First-principles data

[r2SCAN meta-GGA] GdBi2O4F in P4/mmm: absolute value of eQV_zz/h at the bismuth nucleus = 313 MHz, highest pure quadrupole resonance frequency of bismuth = 52.2 MHz, electric field gradient (EFG) Vzz at oxygen nuclei = -7.01 ×10²¹ V/m², ηQ(O) = 0.88, absolute value of eQV_zz/h at the oxygen nucleus = 4.34 MHz, highest pure quadrupole resonance frequency of oxygen = 1.17 MHz
[r2SCAN meta-GGA] Ca2ScTaN4 in P2/m: absolute value of eQV_zz/h at the tantalum nucleus = 1648 MHz, highest pure quadrupole resonance frequency of tantalum = 351 MHz
[r2SCAN meta-GGA] Sr2PdGa4Ge3 in P-4m2: absolute value of eQV_zz/h at the palladium nucleus = 82.6 MHz, highest pure quadrupole resonance frequency of palladium = 24.8 MHz
[r2SCAN meta-GGA] LaCo2Ga2 in Fmmm: absolute value of eQV_zz/h at the cobalt nucleus = 35.1 MHz, highest pure quadrupole resonance frequency of cobalt = 7.32 MHz, electric field gradient (EFG) Vzz at gallium nuclei = 3.18 ×10²¹ V/m², ηQ(Ga) = 0.00, absolute value of eQV_zz/h at the gallium nucleus = 13.1 MHz, highest pure quadrupole resonance frequency of gallium = 6.57 MHz
[r2SCAN meta-GGA] Na5SrTaP4 in Cc: absolute value of eQV_zz/h at the tantalum nucleus = 379 MHz, highest pure quadrupole resonance frequency of tantalum = 80.2 MHz
[r2SCAN meta-GGA] Ni4InSb in Cmcm: absolute value of eQV_zz/h at the antimony nucleus = 82.5 MHz, highest pure quadrupole resonance frequency of antimony = 23.3 MHz
[r2SCAN meta-GGA] Sr2Rh4GaSb3 in P-4m2: absolute value of eQV_zz/h at the gallium nucleus = 9.66 MHz, highest pure quadrupole resonance frequency of gallium = 4.83 MHz
[r2SCAN+rVV10] Y5Al2Sb2 in Cmce: absolute value of eQV_zz/h at the antimony nucleus = 21.7 MHz, highest pure quadrupole resonance frequency of antimony = 6.40 MHz
[r2SCAN meta-GGA] ZrTiRh4Zn2 in P4/mmm: absolute value of eQV_zz/h at the titanium nucleus = 1.53 MHz, highest pure quadrupole resonance frequency of titanium = 0.328 MHz, electric field gradient (EFG) Vzz at rhodium nuclei = 0.56 ×10²¹ V/m², ηQ(Rh) = 0.78
[r2SCAN+rVV10] C16H10Cl2N2O4 in P21/c: absolute value of eQV_zz/h at the chlorine nucleus = 67.6 MHz, highest pure quadrupole resonance frequency of chlorine = 33.8 MHz
[r2SCAN meta-GGA] Ba2Au3ZnIn4 in P-4m2: absolute value of eQV_zz/h at the zinc nucleus = 6.50 MHz, highest pure quadrupole resonance frequency of zinc = 1.95 MHz
[r2SCAN+U] Zn2MnWO6 in P21/c: absolute value of eQV_zz/h at the manganese nucleus = 51.3 MHz, highest pure quadrupole resonance frequency of manganese = 14.1 MHz, electric field gradient (EFG) Vzz at tungsten nuclei = 26.3 ×10²¹ V/m², ηQ(W) = 0.36
[r2SCAN meta-GGA] Ti2Mn in I4/mmm: absolute value of eQV_zz/h at the manganese nucleus = 4.81 MHz, highest pure quadrupole resonance frequency of manganese = 1.44 MHz
[r2SCAN meta-GGA] Ca4ScSn3 in I4/mcm: absolute value of eQV_zz/h at the scandium nucleus = 3.60 MHz, highest pure quadrupole resonance frequency of scandium = 0.771 MHz
[r2SCAN meta-GGA] cesium sulfamate (CsNH2SO3) in Pnma: absolute value of eQV_zz/h at the nitrogen nucleus = 4.47 MHz, highest pure quadrupole resonance frequency of nitrogen = 3.68 MHz, electric field gradient (EFG) Vzz at hydrogen nuclei = 3.38 ×10²¹ V/m², ηQ(H) = 0.16, absolute value of eQV_zz/h at the hydrogen nucleus = 0.234 MHz, highest pure quadrupole resonance frequency of hydrogen = 0.185 MHz
[r2SCAN+rVV10] BaZr2Bi2 in I4/mmm: absolute value of eQV_zz/h at the zirconium nucleus = 21.0 MHz, highest pure quadrupole resonance frequency of zirconium = 6.22 MHz, electric field gradient (EFG) Vzz at bismuth nuclei = 23.3 ×10²¹ V/m², ηQ(Bi) = 0.24, absolute value of eQV_zz/h at the bismuth nucleus = 238 MHz, highest pure quadrupole resonance frequency of bismuth = 39.4 MHz
[r2SCAN meta-GGA] ScHfFeNi in P4mm: absolute value of eQV_zz/h at the hafnium nucleus = 578 MHz, highest pure quadrupole resonance frequency of hafnium = 122 MHz, electric field gradient (EFG) Vzz at iron nuclei = 1.22 ×10²¹ V/m², ηQ(Fe) = 0.86, electric field gradient (EFG) Vzz at nickel nuclei = -0.48 ×10²¹ V/m², ηQ(Ni) = 0.72
[r2SCAN+rVV10] InAlSe3 in P6_1: absolute value of eQV_zz/h at the aluminum nucleus = 3.40 MHz, highest pure quadrupole resonance frequency of aluminum = 0.906 MHz
[r2SCAN meta-GGA] MgHf2Ir3 in P4/mmm: absolute value of eQV_zz/h at the hafnium nucleus = 88.6 MHz, highest pure quadrupole resonance frequency of hafnium = 19.0 MHz
[r2SCAN meta-GGA] Nb3PdCu in I4mm: absolute value of eQV_zz/h at the copper nucleus = 2.72 MHz, highest pure quadrupole resonance frequency of copper = 1.36 MHz
[r2SCAN meta-GGA] La8CoNiRu2 in P2/m: absolute value of eQV_zz/h at the nickel nucleus = 14.7 MHz, highest pure quadrupole resonance frequency of nickel = 8.22 MHz, electric field gradient (EFG) Vzz at ruthenium nuclei = 3.11 ×10²¹ V/m², ηQ(Ru) = 0.14, absolute value of eQV_zz/h at the ruthenium nucleus = 34.6 MHz, highest pure quadrupole resonance frequency of ruthenium = 10.3 MHz
[r2SCAN+U+rVV10] CsCu2TcI8 in C2/m: absolute value of eQV_zz/h at the copper nucleus = 7.09 MHz, highest pure quadrupole resonance frequency of copper = 3.56 MHz, electric field gradient (EFG) Vzz at technetium nuclei = -2.72 ×10²¹ V/m², ηQ(Tc) = 0.86, absolute value of eQV_zz/h at the technetium nucleus = 8.48 MHz, highest pure quadrupole resonance frequency of technetium = 1.33 MHz
[r2SCAN meta-GGA] NiTi3S6 in R-3: absolute value of eQV_zz/h at the sulfur nucleus = 6.51 MHz, highest pure quadrupole resonance frequency of sulfur = 3.28 MHz
[r2SCAN meta-GGA] Zr2Ta3Ru in P63/mmc: absolute value of eQV_zz/h at the tantalum nucleus = 725 MHz, highest pure quadrupole resonance frequency of tantalum = 154 MHz, electric field gradient (EFG) Vzz at ruthenium nuclei = 4.94 ×10²¹ V/m², ηQ(Ru) = 0.00, absolute value of eQV_zz/h at the ruthenium nucleus = 54.9 MHz, highest pure quadrupole resonance frequency of ruthenium = 16.5 MHz
[r2SCAN meta-GGA] BaCaZn2Ge2 in P-3m1: absolute value of eQV_zz/h at the calcium nucleus = 0.075 MHz, highest pure quadrupole resonance frequency of calcium = 0.016 MHz, electric field gradient (EFG) Vzz at zinc nuclei = 10.8 ×10²¹ V/m², ηQ(Zn) = 0.00, absolute value of eQV_zz/h at the zinc nucleus = 31.9 MHz, highest pure quadrupole resonance frequency of zinc = 9.57 MHz
[r2SCAN meta-GGA] SrHCl3 in P21/c: absolute value of eQV_zz/h at the hydrogen nucleus = 0.099 MHz, highest pure quadrupole resonance frequency of hydrogen = 0.075 MHz
[r2SCAN+rVV10] CaCrC in P4/nmm: absolute value of eQV_zz/h at the chromium nucleus = 3.11 MHz, highest pure quadrupole resonance frequency of chromium = 1.55 MHz, electric field gradient (EFG) Vzz at carbon nuclei = 0.65 ×10²¹ V/m², ηQ(C) = 0.00
[r2SCAN meta-GGA] ScZrAs2 in R-3m: absolute value of eQV_zz/h at the zirconium nucleus = 4.84 MHz, highest pure quadrupole resonance frequency of zirconium = 1.45 MHz, electric field gradient (EFG) Vzz at arsenic nuclei = -0.25 ×10²¹ V/m², ηQ(As) = 0.00, absolute value of eQV_zz/h at the arsenic nucleus = 1.90 MHz, highest pure quadrupole resonance frequency of arsenic = 0.950 MHz
[r2SCAN+rVV10] iodosyl sulfate (SI2O6) in C2/c: absolute value of eQV_zz/h at the iodine nucleus = 3153 MHz, highest pure quadrupole resonance frequency of iodine = 941 MHz
[r2SCAN meta-GGA] NbRuPdPt in Pmmm: absolute value of eQV_zz/h at the ruthenium nucleus = 48.2 MHz, highest pure quadrupole resonance frequency of ruthenium = 13.6 MHz, electric field gradient (EFG) Vzz at palladium nuclei = -3.19 ×10²¹ V/m², ηQ(Pd) = 0.06, absolute value of eQV_zz/h at the palladium nucleus = 51.0 MHz, highest pure quadrupole resonance frequency of palladium = 15.3 MHz
[r2SCAN meta-GGA] CaZnIn5 in P4/mmm: absolute value of eQV_zz/h at the zinc nucleus = 0.403 MHz, highest pure quadrupole resonance frequency of zinc = 0.121 MHz
[r2SCAN meta-GGA] Ba2MgIn3Ge4 in P-4m2: absolute value of eQV_zz/h at the magnesium nucleus = 0.505 MHz, highest pure quadrupole resonance frequency of magnesium = 0.151 MHz